BaGa₃H₃Ra₂Si₃ [R3]
functional: r²SCAN
density: 5.659 g/cm³
mean distance to the nearest neighbour: 2.143 Å
lattice constant a: 7.456 Å
lattice constant c: 16.20 Å
mean distance from the Ga site to its first shell of neighbours: 1.729 Å

Ag₂Ga₃Zn₃ [R32]
functional: PBEsol
density of states within about 0.2 eV of the Fermi level: 0.180 states/eV per atom

Sr2IrRhZn4 [Amm2], +1.12% shear strain between [001] and [100]
functional: PBEsol
calculated band gap: 0.00 eV

Cd₃Ga₄PtSr₂ [P4̄m2]
functional: HISS
calculated band gap: 0.00 eV

InMnNZn₂ [P4/mmm]
functional: MACE-MPA-0 (machine-learned potential)
formation energy: 0.14 eV/atom

AsB₄NP₂ [Pmm2]
functional: r2SCAN+D3(BJ)
formation energy: 0.14 eV/atom

tetradymite-type Bi₂SeTe₂, +4.5% strain applied along the [112̄0] axis
functional: r2SCAN+D3(BJ)
volume: 33.4 Å³/atom

HfO₉Sc₂Sr₃ [P3̄m1]
functional: vdW-DF2
remark: doubtful: it includes the strain energy of another functional's geometry
formation energy: -3.38 eV/atom